Computed values

the bond scission of adsorbed CF2 that gives CF* and F* on ruthenium (0001) was studied in RPBE//rev-vdW-DF2, where its energy barrier for the surface reaction from the adsorbed initial state equals 0.12 eV.
the reaction Al(Me-amd)* → Al* + Me-amd* on Al-terminated θ-CuAl2(001) precovered with 10.9 Al per nm² (1.46 nm² cell, Me-amd: N,N'-dimethylacetamidinate) was studied in r²SCAN+rVV10//rev-vdW-DF2 (remark: the same calculation in rev-vdW-DF2 missed its lab check on clean surfaces' barriers; the surface itself rearranges; the saddle has no imaginary mode on a rigid slab), where its energy barrier for the surface reaction from the adsorbed initial state equals 0.63 eV.
SiC* → C* + Si* on Al/Rh-terminated RhAl(110) was studied in rev-vdW-DF2 (remark: this method missed its lab check; the saddle has no imaginary mode on a rigid slab), where its energy barrier for the surface reaction from the adsorbed initial state equals 0.76 eV.
the surface reaction HCO* → CO* + H* on the Al-terminated γ-TiAl(110) surface was studied in rev-vdW-DF2 (remark: this method missed its lab check), where its energy barrier for the surface reaction from the adsorbed initial state equals 0.55 eV.